The initial uptake of methoxo(methyl)bis(methylcyclopentadienyl)hafnium with no inhibitor on bare copper(111) versus amorphous InGaZnO<sub>4</sub>, OH coverage 6.9 nm⁻² (precursor at 10 Pa) was studied in transition-state theory on optB88-vdW//r2SCAN+rVV10 (no better than guessing on published processes) (remark: r2SCAN+rVV10 missed its lab check on sticking probabilities; first steps on ideal surfaces, not a film's selectivity; one patch of a glass that a learned potential made; the limits are for a further step that takes 1 s or no time; the slab has a lower form; this approach missed its lab check on selectivity; uptake on Cu(111) may be too high), where its lower bound on the uptake rate on Cu(111) relative to that on InGaZnO<sub>4</sub> at 150 °C, as log10 equals -10.3, its lower bound on the uptake rate on Cu(111) relative to that on InGaZnO<sub>4</sub> at 250 °C, as log10 equals -9.7, its lower bound on the uptake rate on Cu(111) relative to that on InGaZnO<sub>4</sub> at 350 °C, as log10 equals -9.3, its upper bound on log10 of the uptake-rate ratio, Cu(111) to InGaZnO<sub>4</sub>, at 150 °C equals -2.1, its upper bound on log10 of the uptake-rate ratio, Cu(111) to InGaZnO<sub>4</sub>, at 250 °C equals -3.1 and its upper bound on log10 of the uptake-rate ratio, Cu(111) to InGaZnO<sub>4</sub>, at 350 °C equals -3.7.